Computed values

crystal & space group & system & theory & remark & ionisation energy [eV] \\
\hline
RbCuO2 & Cmcm & (100) face, 4.9 Å slab & HISS & - & 4.88 \\
K2CdSbH & P21/m & (010) surface, 9.6 Å film & HSE06 & - & 3.67 \\
Na2ZrTeO6 & R-3 & (11-20) face, 11.1 Å slab & HSE06 & - & 7.56 \\
CaAgAsO4 & I-4 & (100) face, 13.9 Å slab & HSE06 & - & 6.86 \\
LiCrGe2O6 & C2/c & (001) face, 10.2 Å slab & PBEsol & - & 5.55 \\
AuAlClBr3 & - & substitutional Se impurity at the Br site (site 2 of 3) in a sheet, 1 in every 18 substituted & r2SCAN & doubtful & 6.97 \\
Pb3SnSe3Te & P4mm & (110) face, 15.7 Å slab & HISS & - & 4.33 \\
MgCd3S3Se & Cm & (010) face, 4.1 Å slab & PBEsol & - & 6.11 \\
Hg2ZnO3 & Cmc21 & (100) face, 5.3 Å slab & r2SCAN & - & 5.46 \\
CsRbBr2F2 & I4mm & (100) face, 8.3 Å slab & r2SCAN+SOC & - & 4.83 \\
CsCrSe2 & R-3m & (11-20) face, 7.7 Å slab & HSE06 & - & 3.80 \\
In2Se & C2/m & (001) face, 12.2 Å slab & r2SCAN & - & 4.30 \\